Relaxed structures from a DFT study of these cases:
- a Ge vacancy with added 2 H near the interface of pseudomorphic Si0.5Ge0.5 on Si(001)
- a Ge vacancy near the interface of pseudomorphic Si0.5Ge0.5 on Si(001)

They can include metastable forms and reference structures, such as a clean host or a free molecule. Learned potentials proposed many of the starting structures, and made any amorphous part.

A periodic cell (Ge59H2Si180, charge -2), relaxed in r2SCAN:
241
Lattice="12.174 0 0 0 12.174 0 0 0 33.1968" pbc="T T T"
Ge 7.906 0.601 0.7
Si 11.586 1.823 0.685
Si 3.04 3.029 0.738
Si 6.67 4.27 0.681
Ge 10.34 5.477 0.68
Ge 1.828 6.676 0.725
Si 5.461 7.97 0.695
Ge 9.116 9.166 0.708
Ge 0.624 10.317 0.71
Si 4.264 11.578 0.733
Ge 0.021 0.027 2.122
Si 3.649 1.214 2.118
Ge 7.249 2.458 2.117
Ge 10.992 3.633 2.111
Si 2.409 4.823 2.12
Ge 6.069 6.114 2.06
Ge 9.78 7.323 2.142
Si 1.224 8.503 2.134
Si 4.889 9.768 2.102
Si 8.481 10.964 2.13
Si 1.861 0.622 3.522
Si 5.443 1.795 3.52
Ge 9.123 3.047 3.533
Si 0.622 4.265 3.53
Ge 4.224 5.482 3.506
Ge 7.892 6.733 3.537
Si 11.632 7.886 3.527
Ge 3.054 9.157 3.516
Si 6.684 10.363 3.51
Ge 10.314 11.56 3.517
Ge 4.86 3.623 4.942
Si 0.018 6.072 4.898
Si 3.645 7.314 4.908
Si 7.282 8.568 4.906
Ge 10.99 9.707 4.917
Si 2.463 11.012 4.91
Si 6.082 12.171 4.894
Ge 9.722 1.215 4.999
Ge 1.219 2.432 4.95
Ge 8.497 4.88 4.975
Si 7.842 0.617 6.327
Ge 1.842 6.671 6.317
Ge 5.47 7.908 6.301
Ge 9.117 9.094 6.33
Ge 0.643 10.426 6.343
Si 4.271 11.601 6.273
Si 11.571 1.824 6.382
Si 3.039 3.06 6.363
Si 6.68 4.225 6.355
Ge 10.393 5.481 6.362
Ge 3.656 1.214 7.736
Si 7.261 2.418 7.711
Si 10.987 3.628 7.741
Si 2.458 4.854 7.741
Ge 1.191 8.529 7.748
Ge 4.847 9.787 7.709
Ge 8.552 10.998 7.727
Si 0.001 0.044 7.792
Ge 6.089 6.055 7.761
Si 9.719 7.287 7.769
Si 5.481 1.871 9.136
Ge 9.113 3.016 9.082
Si 4.242 5.447 9.143
Si 7.932 6.673 9.138
Si 1.819 0.643 9.155
Ge 0.639 4.247 9.156
Ge 11.529 7.891 9.2
Ge 3.025 9.165 9.186
Ge 6.702 10.37 9.153
Si 10.37 11.569 9.156
Si 4.834 3.647 10.532
Ge 8.607 4.888 10.546
Si 2.382 11.018 10.535
Ge 6.114 0.073 10.571
Ge 9.8 1.218 10.573
Si 1.212 2.405 10.575
Si 12.139 6.039 10.583
Ge 3.651 7.267 10.576
Ge 7.326 8.493 10.562
Si 10.911 9.761 10.551
Si 3.029 3.053 11.926
Ge 6.696 4.234 11.917
Si 1.789 6.646 11.933
Ge 4.208 11.618 11.938
Si 7.958 0.625 11.983
Ge 11.513 2.155 12.045
Si 5.492 7.884 11.955
Si 9.145 9.138 11.97
Ge 0.551 10.437 11.95
Ge 10.506 5.109 12.079
Si 12.094 0.139 13.304
Si 3.617 1.272 13.338
Si 2.452 4.868 13.334
Ge 9.736 7.193 13.272
Ge 1.198 8.508 13.309
Ge 4.881 9.733 13.319
Si 8.568 10.972 13.329
Si 7.296 2.418 13.353
Ge 6.08 6.077 13.394
H 10.113 3.475 13.999
H 11.768 3.857 14.005
Ge 1.782 0.63 14.704
Ge 6.735 10.387 14.741
Si 10.365 11.584 14.714
Ge 5.453 1.831 14.753
Si 8.98 3.048 14.842
Si 0.736 4.304 14.819
Si 4.228 5.465 14.766
Si 7.939 6.675 14.753
Ge 11.511 7.94 14.754
Ge 3.048 9.082 14.762
Si 10.941 9.794 16.136
Si 6.077 0.008 16.171
Ge 9.708 1.207 16.157
Ge 1.247 2.462 16.205
Si 4.858 3.679 16.16
Si 8.477 4.89 16.181
Ge 0.012 6.1 16.187
Si 3.652 7.26 16.172
Ge 7.317 8.497 16.157
Ge 2.426 10.964 16.161
Si 6.667 4.286 17.543
Si 10.318 5.464 17.54
Si 5.455 7.903 17.541
Si 9.154 9.155 17.535
Si 0.572 10.358 17.537
Si 4.275 11.574 17.547
Si 7.878 0.597 17.558
Si 11.549 1.843 17.555
Si 3.09 3.056 17.578
Si 1.847 6.715 17.573
Si 12.161 0.011 18.905
Si 3.671 1.219 18.921
Si 7.289 2.447 18.898
Si 10.938 3.658 18.916
Si 2.442 4.878 18.924
Si 6.07 6.097 18.919
Si 9.743 7.313 18.891
Si 1.211 8.543 18.908
Si 4.86 9.737 18.9
Si 8.507 10.953 18.913
Si 1.822 0.617 20.262
Si 5.484 1.833 20.284
Si 9.113 3.048 20.271
Si 0.602 4.267 20.267
Si 4.257 5.489 20.291
Si 7.913 6.709 20.259
Si 11.563 7.914 20.265
Si 3.035 9.15 20.271
Si 6.685 10.34 20.272
Si 10.336 11.574 20.268
Si 9.728 1.223 21.633
Si 1.212 2.44 21.628
Si 4.867 3.659 21.643
Si 8.515 4.881 21.626
Si 12.171 6.092 21.632
Si 3.644 7.321 21.636
Si 7.3 8.522 21.635
Si 10.949 9.743 21.625
Si 2.428 10.971 21.634
Si 6.087 12.173 21.633
Si 7.909 0.609 22.997
Si 11.558 1.832 22.989
Si 3.036 3.05 22.994
Si 6.695 4.271 22.997
Si 10.342 5.484 22.99
Si 1.82 6.705 22.994
Si 5.473 7.92 22.996
Si 9.127 9.134 22.993
Si 0.6 10.356 22.99
Si 4.256 11.574 22.993
Si 12.165 0.007 24.353
Si 3.647 1.225 24.355
Si 7.302 2.439 24.354
Si 10.952 3.658 24.353
Si 2.429 4.877 24.354
Si 6.082 6.094 24.359
Si 9.735 7.308 24.355
Si 1.209 8.531 24.354
Si 4.865 9.747 24.354
Si 8.518 10.958 24.358
Si 1.82 0.617 25.713
Si 5.475 1.833 25.715
Si 9.128 3.046 25.716
Si 0.603 4.271 25.715
Si 4.255 5.481 25.716
Si 7.91 6.7 25.718
Si 11.559 7.92 25.718
Si 3.038 9.137 25.712
Si 6.691 10.351 25.716
Si 10.342 11.571 25.719
Si 6.082 0.005 27.075
Si 9.735 1.223 27.082
Si 1.213 2.444 27.075
Si 4.867 3.656 27.078
Si 8.518 4.871 27.079
Si 12.169 6.095 27.081
Si 3.644 7.309 27.072
Si 7.299 8.525 27.078
Si 10.95 9.746 27.081
Si 2.43 10.965 27.071
Si 7.905 0.614 28.439
Si 11.565 1.833 28.439
Si 3.04 3.051 28.438
Si 6.692 4.261 28.441
Si 10.343 5.482 28.441
Si 1.823 6.705 28.44
Si 5.471 7.912 28.432
Si 9.122 9.137 28.442
Si 0.608 10.358 28.434
Si 4.255 11.571 28.434
Si 0.008 0.009 29.8
Si 3.646 1.222 29.798
Si 7.296 2.433 29.807
Si 10.956 3.656 29.803
Si 2.436 4.879 29.801
Si 6.077 6.087 29.798
Si 9.726 7.308 29.8
Si 1.216 8.536 29.797
Si 4.864 9.74 29.787
Si 8.516 10.966 29.804
Si 11.559 7.923 31.148
Si 1.834 0.611 31.173
Si 5.462 1.832 31.168
Si 9.128 3.041 31.161
Si 0.615 4.26 31.16
Si 4.258 5.484 31.173
Si 7.896 6.7 31.162
Si 3.046 9.138 31.159
Si 6.681 10.354 31.155
Si 10.353 11.578 31.152
Si 9.764 1.225 32.523
Si 1.232 2.439 32.536
Si 4.844 3.652 32.542
Si 8.483 4.859 32.51
Si 0.001 6.096 32.492
Si 3.664 7.322 32.525
Si 7.276 8.528 32.517
Si 10.955 9.749 32.501
Si 2.469 10.962 32.532
Si 6.054 12.169 32.518

A periodic cell (Ge59H2Si180, charge -1, net moment 1 μB), relaxed in r2SCAN:
241
Lattice="12.174 0 0 0 12.174 0 0 0 33.1968" pbc="T T T"
Ge 7.902 0.597 0.705
Si 11.583 1.82 0.689
Si 3.038 3.024 0.742
Si 6.667 4.265 0.686
Ge 10.338 5.473 0.683
Ge 1.827 6.672 0.73
Si 5.458 7.964 0.702
Ge 9.11 9.163 0.717
Ge 0.619 10.313 0.713
Si 4.26 11.572 0.739
Ge 0.015 0.023 2.125
Si 3.643 1.209 2.123
Ge 7.242 2.453 2.123
Ge 10.986 3.628 2.114
Si 2.405 4.817 2.124
Ge 6.064 6.108 2.067
Ge 9.776 7.317 2.145
Si 1.217 8.499 2.135
Si 4.882 9.761 2.109
Si 8.471 10.963 2.14
Si 1.853 0.619 3.526
Si 5.433 1.792 3.53
Ge 9.117 3.043 3.536
Si 0.616 4.26 3.533
Ge 4.219 5.474 3.513
Ge 7.887 6.729 3.539
Si 11.626 7.883 3.532
Ge 3.043 9.151 3.519
Si 6.669 10.365 3.522
Ge 10.307 11.56 3.521
Si 0.011 6.066 4.901
Si 3.626 7.304 4.909
Si 7.272 8.564 4.904
Ge 10.982 9.706 4.918
Si 2.455 11.009 4.914
Si 6.064 12.173 4.914
Ge 9.712 1.213 5.005
Ge 1.209 2.429 4.956
Ge 4.849 3.617 4.957
Ge 8.485 4.874 4.977
Si 7.833 0.618 6.338
Ge 1.829 6.656 6.328
Ge 5.451 7.91 6.289
Ge 9.106 9.097 6.328
Ge 0.634 10.431 6.342
Si 4.246 11.605 6.295
Si 11.562 1.82 6.389
Si 3.022 3.054 6.378
Si 6.673 4.218 6.364
Ge 10.382 5.477 6.359
Si 7.252 2.414 7.731
Si 10.972 3.628 7.744
Ge 6.053 6.058 7.744
Ge 1.193 8.533 7.736
Ge 4.837 9.779 7.707
Ge 8.541 10.993 7.733
Si 12.169 0.043 7.8
Ge 3.621 1.217 7.77
Si 2.437 4.839 7.766
Si 9.706 7.286 7.758
Si 5.464 1.864 9.149
Ge 9.12 2.991 9.1
Si 7.89 6.704 9.102
Si 1.776 0.655 9.204
Ge 0.612 4.21 9.188
Si 4.228 5.439 9.155
Ge 11.518 7.919 9.174
Ge 3.019 9.159 9.186
Ge 6.686 10.371 9.151
Si 10.364 11.568 9.153
Si 4.806 3.633 10.544
Ge 8.477 4.883 10.477
Si 0.025 6.088 10.538
Si 2.38 11.007 10.538
Ge 6.094 0.062 10.575
Ge 9.798 1.195 10.6
Ge 3.646 7.263 10.582
Ge 7.306 8.5 10.563
Si 10.91 9.767 10.552
Si 1.131 2.394 10.673
Si 3.005 3.032 11.947
Ge 6.658 4.213 11.945
Ge 10.321 5.558 11.87
Ge 0.569 10.389 11.947
Ge 4.2 11.606 11.947
Si 7.936 0.621 11.977
Si 1.802 6.635 11.965
Si 5.483 7.882 11.963
Si 9.12 9.195 11.957
Ge 11.432 2.046 12.206
H 10.624 4.311 12.695
Si 12.124 0.045 13.334
Ge 1.213 8.493 13.328
Ge 4.884 9.729 13.331
Si 8.562 10.996 13.347
Si 3.642 1.263 13.351
Si 7.374 2.424 13.358
Si 2.421 4.839 13.353
Ge 6.06 6.073 13.4
Ge 9.688 7.352 13.356
H 11.618 3.898 14.176
Ge 1.807 0.612 14.719
Ge 5.503 1.834 14.748
Si 9.214 3.035 14.664
Si 10.379 11.55 14.741
Si 4.211 5.447 14.779
Si 7.918 6.646 14.778
Ge 11.549 7.939 14.796
Ge 3.062 9.075 14.783
Ge 6.741 10.373 14.754
Si 0.697 4.3 14.852
Ge 9.744 1.227 16.116
Si 8.575 4.811 16.088
Si 6.099 0.006 16.175
Ge 1.257 2.45 16.21
Si 4.889 3.668 16.159
Ge 0.041 6.1 16.229
Si 3.666 7.25 16.186
Ge 7.327 8.484 16.175
Si 10.95 9.781 16.173
Ge 2.446 10.958 16.181
Si 7.913 0.602 17.539
Si 6.737 4.268 17.493
Si 10.329 5.452 17.538
Si 11.564 1.828 17.559
Si 3.112 3.047 17.572
Si 1.873 6.718 17.6
Si 5.47 7.889 17.553
Si 9.164 9.135 17.557
Si 0.591 10.353 17.557
Si 4.299 11.569 17.556
Si 0.001 0.006 18.917
Si 3.686 1.214 18.925
Si 7.314 2.441 18.885
Si 10.955 3.648 18.915
Si 2.464 4.866 18.929
Si 6.111 6.069 18.899
Si 9.752 7.291 18.901
Si 1.229 8.541 18.929
Si 4.88 9.73 18.908
Si 8.526 10.956 18.909
Si 1.839 0.611 20.269
Si 5.506 1.83 20.277
Si 9.13 3.04 20.27
Si 0.618 4.258 20.269
Si 4.289 5.474 20.28
Si 7.925 6.695 20.267
Si 11.574 7.901 20.272
Si 3.056 9.145 20.282
Si 6.706 10.337 20.273
Si 10.35 11.565 20.276
Si 9.74 1.216 21.636
Si 1.225 2.433 21.632
Si 4.886 3.649 21.643
Si 8.529 4.868 21.632
Si 0.012 6.081 21.636
Si 3.666 7.306 21.632
Si 7.313 8.515 21.636
Si 10.96 9.733 21.63
Si 2.445 10.966 21.642
Si 6.102 12.17 21.632
Si 7.921 0.603 23.001
Si 11.57 1.825 22.993
Si 3.051 3.043 22.994
Si 6.708 4.261 23.003
Si 10.356 5.474 22.994
Si 1.838 6.695 22.994
Si 5.487 7.913 22.998
Si 9.138 9.126 22.997
Si 0.612 10.347 22.992
Si 4.272 11.572 22.997
Si 3.658 1.22 24.359
Si 7.312 2.431 24.361
Si 10.962 3.65 24.358
Si 2.442 4.869 24.357
Si 6.093 6.086 24.362
Si 9.746 7.299 24.358
Si 1.222 8.521 24.354
Si 4.876 9.741 24.356
Si 8.528 10.951 24.361
Si 0.001 12.172 24.356
Si 1.829 0.611 25.715
Si 5.483 1.827 25.72
Si 9.137 3.039 25.722
Si 0.613 4.264 25.718
Si 4.265 5.476 25.72
Si 7.92 6.692 25.722
Si 11.57 7.913 25.72
Si 3.047 9.132 25.714
Si 6.699 10.345 25.72
Si 10.351 11.563 25.722
Si 9.742 1.215 27.086
Si 1.22 2.438 27.079
Si 4.874 3.65 27.083
Si 8.525 4.864 27.084
Si 0.002 6.088 27.084
Si 3.651 7.303 27.076
Si 7.306 8.518 27.082
Si 10.958 9.738 27.084
Si 2.437 10.958 27.074
Si 6.088 12.172 27.079
Si 7.91 0.607 28.443
Si 11.571 1.827 28.443
Si 3.046 3.045 28.442
Si 6.698 4.255 28.447
Si 10.349 5.476 28.445
Si 1.828 6.7 28.444
Si 5.476 7.906 28.436
Si 9.127 9.131 28.446
Si 0.613 10.352 28.438
Si 4.26 11.565 28.438
Si 0.01 0.002 29.805
Si 3.649 1.216 29.802
Si 7.298 2.426 29.812
Si 10.959 3.649 29.808
Si 2.439 4.873 29.804
Si 6.079 6.081 29.803
Si 9.729 7.301 29.805
Si 1.217 8.53 29.803
Si 4.866 9.733 29.792
Si 8.517 10.959 29.808
Si 1.834 0.605 31.177
Si 5.463 1.826 31.174
Si 9.129 3.036 31.165
Si 0.618 4.255 31.164
Si 4.258 5.479 31.177
Si 7.897 6.695 31.167
Si 11.559 7.918 31.154
Si 3.047 9.133 31.164
Si 6.682 10.347 31.159
Si 10.353 11.573 31.156
Si 9.761 1.22 32.528
Si 1.231 2.434 32.541
Si 4.842 3.646 32.546
Si 8.482 4.854 32.515
Si 0.002 6.09 32.497
Si 3.664 7.317 32.531
Si 7.274 8.522 32.523
Si 10.95 9.746 32.507
Si 2.467 10.957 32.537
Si 6.052 12.163 32.524

A periodic cell (Ge59H2Si180, charge -1, net moment 1 μB), relaxed in r2SCAN:
241
Lattice="12.174 0 0 0 12.174 0 0 0 33.1968" pbc="T T T"
Ge 7.907 0.6 0.698
Si 11.586 1.823 0.685
Si 3.04 3.028 0.737
Si 6.67 4.271 0.679
Ge 10.34 5.477 0.678
Ge 1.827 6.677 0.722
Si 5.461 7.968 0.693
Ge 9.114 9.166 0.708
Ge 0.623 10.317 0.708
Si 4.264 11.577 0.73
Ge 0.021 0.025 2.12
Si 3.649 1.212 2.116
Ge 7.25 2.458 2.113
Ge 10.992 3.633 2.109
Si 2.409 4.823 2.116
Ge 6.071 6.115 2.058
Ge 9.78 7.323 2.138
Si 1.224 8.503 2.131
Si 4.889 9.767 2.099
Si 8.479 10.965 2.131
Si 1.861 0.619 3.52
Si 5.444 1.794 3.516
Ge 9.123 3.047 3.529
Si 0.623 4.263 3.526
Ge 4.224 5.484 3.501
Ge 7.893 6.734 3.534
Si 11.631 7.886 3.524
Ge 3.054 9.157 3.511
Si 6.679 10.362 3.51
Ge 10.314 11.559 3.515
Ge 1.219 2.431 4.946
Ge 4.86 3.624 4.933
Si 0.02 6.071 4.893
Si 3.647 7.315 4.902
Si 7.281 8.567 4.903
Ge 10.989 9.705 4.915
Si 2.462 11.008 4.911
Si 6.075 12.17 4.895
Ge 9.72 1.215 4.995
Ge 8.495 4.88 4.97
Si 7.84 0.613 6.321
Si 6.676 4.226 6.347
Ge 1.845 6.673 6.307
Ge 5.47 7.909 6.298
Ge 9.117 9.093 6.329
Ge 0.642 10.422 6.341
Si 4.266 11.6 6.28
Si 11.57 1.821 6.377
Si 3.042 3.058 6.355
Ge 10.393 5.481 6.354
Ge 3.65 1.219 7.741
Si 7.249 2.414 7.697
Si 10.986 3.628 7.731
Si 2.471 4.858 7.725
Ge 1.196 8.524 7.744
Ge 4.848 9.784 7.71
Ge 8.548 10.995 7.726
Si 0.001 0.043 7.788
Ge 6.089 6.055 7.758
Si 9.722 7.285 7.765
Si 5.48 1.868 9.137
Ge 9.102 3.006 9.057
Ge 0.651 4.254 9.13
Si 4.243 5.449 9.143
Si 7.933 6.676 9.132
Si 10.372 11.561 9.148
Si 1.81 0.644 9.159
Ge 11.527 7.896 9.197
Ge 3.024 9.166 9.185
Ge 6.703 10.365 9.155
Si 4.833 3.646 10.529
Ge 8.578 4.863 10.524
Si 2.383 11.022 10.534
Ge 6.11 0.066 10.57
Ge 9.772 1.214 10.554
Si 1.22 2.43 10.567
Si 12.172 6.044 10.566
Ge 3.653 7.27 10.575
Ge 7.328 8.486 10.564
Si 10.911 9.76 10.556
Si 3.032 3.064 11.931
Ge 6.689 4.219 11.924
Si 1.794 6.666 11.943
Ge 0.545 10.47 11.947
Ge 4.207 11.618 11.941
Si 7.956 0.603 11.986
Ge 11.49 2.169 11.997
Ge 10.506 5.104 12.001
Si 5.494 7.881 11.957
Si 9.157 9.1 11.972
Si 12.079 0.178 13.319
Si 3.617 1.276 13.339
Si 2.458 4.883 13.341
Ge 9.762 7.151 13.291
Ge 1.194 8.536 13.313
Ge 4.882 9.733 13.321
Si 8.572 10.945 13.334
Si 7.299 2.401 13.356
Ge 6.083 6.073 13.394
H 10.128 3.437 14.017
H 11.761 3.914 14.013
Ge 1.782 0.642 14.709
Ge 6.734 10.382 14.746
Si 10.357 11.588 14.721
Ge 5.453 1.83 14.757
Si 8.978 3.037 14.848
Si 0.744 4.32 14.826
Si 4.234 5.468 14.772
Si 7.942 6.657 14.757
Ge 11.525 7.938 14.764
Ge 3.051 9.089 14.767
Si 10.94 9.795 16.14
Si 6.075 0.006 16.175
Ge 9.7 1.203 16.17
Ge 1.242 2.468 16.21
Si 4.859 3.678 16.163
Si 8.479 4.881 16.189
Ge 0.024 6.106 16.202
Si 3.654 7.263 16.175
Ge 7.324 8.491 16.156
Ge 2.423 10.97 16.162
Si 10.321 5.464 17.544
Si 5.46 7.9 17.54
Si 9.155 9.154 17.539
Si 0.572 10.358 17.54
Si 4.272 11.577 17.548
Si 7.871 0.595 17.568
Si 11.546 1.842 17.559
Si 3.089 3.059 17.581
Si 6.667 4.282 17.55
Si 1.856 6.718 17.586
Si 12.161 0.012 18.907
Si 3.669 1.221 18.924
Si 7.286 2.446 18.906
Si 10.938 3.658 18.921
Si 2.446 4.879 18.932
Si 6.071 6.096 18.924
Si 9.745 7.313 18.894
Si 1.213 8.546 18.914
Si 4.863 9.738 18.898
Si 8.506 10.952 18.918
Si 1.822 0.617 20.265
Si 5.481 1.833 20.29
Si 9.113 3.048 20.275
Si 0.603 4.267 20.271
Si 4.259 5.489 20.297
Si 7.913 6.709 20.262
Si 11.563 7.914 20.269
Si 3.038 9.15 20.273
Si 6.684 10.34 20.274
Si 10.336 11.574 20.271
Si 6.087 -0.001 21.637
Si 9.728 1.223 21.636
Si 1.212 2.44 21.63
Si 4.868 3.659 21.649
Si 8.515 4.881 21.63
Si 12.171 6.093 21.635
Si 3.643 7.322 21.64
Si 7.299 8.522 21.638
Si 10.949 9.744 21.627
Si 2.431 10.971 21.636
Si 7.909 0.609 23
Si 11.558 1.833 22.992
Si 3.035 3.05 22.997
Si 6.695 4.271 23.001
Si 10.343 5.484 22.992
Si 1.819 6.705 22.998
Si 5.473 7.92 22.999
Si 9.126 9.136 22.994
Si 0.601 10.355 22.99
Si 4.257 11.575 22.997
Si 12.166 0.007 24.354
Si 3.647 1.226 24.357
Si 7.303 2.44 24.357
Si 10.952 3.659 24.355
Si 2.429 4.877 24.357
Si 6.081 6.094 24.361
Si 9.735 7.309 24.356
Si 1.208 8.531 24.356
Si 4.865 9.747 24.356
Si 8.519 10.959 24.36
Si 1.82 0.618 25.714
Si 5.475 1.834 25.716
Si 9.129 3.047 25.718
Si 0.602 4.271 25.717
Si 4.255 5.482 25.718
Si 7.91 6.701 25.719
Si 11.558 7.921 25.719
Si 3.037 9.138 25.714
Si 6.69 10.352 25.718
Si 10.343 11.571 25.72
Si 6.082 0.006 27.076
Si 9.736 1.223 27.083
Si 1.214 2.445 27.076
Si 4.867 3.656 27.08
Si 8.518 4.872 27.08
Si 12.168 6.096 27.081
Si 3.644 7.31 27.074
Si 7.299 8.526 27.079
Si 10.95 9.746 27.083
Si 2.43 10.965 27.072
Si 7.905 0.614 28.439
Si 11.566 1.833 28.44
Si 3.041 3.051 28.439
Si 6.693 4.261 28.443
Si 10.343 5.482 28.442
Si 1.822 6.705 28.441
Si 5.47 7.912 28.433
Si 9.122 9.138 28.443
Si 0.608 10.358 28.435
Si 4.255 11.572 28.434
Si 0.009 0.009 29.8
Si 3.647 1.223 29.798
Si 7.296 2.434 29.807
Si 10.956 3.656 29.803
Si 2.435 4.879 29.8
Si 6.076 6.087 29.799
Si 9.726 7.308 29.8
Si 1.215 8.536 29.798
Si 4.864 9.74 29.787
Si 8.515 10.967 29.803
Si 11.557 7.923 31.148
Si 1.833 0.611 31.173
Si 5.463 1.832 31.168
Si 9.128 3.042 31.16
Si 0.616 4.26 31.16
Si 4.256 5.484 31.172
Si 7.895 6.7 31.161
Si 3.046 9.138 31.159
Si 6.681 10.354 31.153
Si 10.353 11.578 31.151
Si 9.765 1.225 32.523
Si 1.232 2.439 32.536
Si 4.843 3.652 32.541
Si 8.483 4.86 32.509
Si 0.001 6.096 32.491
Si 3.664 7.322 32.524
Si 7.275 8.528 32.515
Si 10.953 9.751 32.501
Si 2.469 10.962 32.532
Si 6.054 12.169 32.517
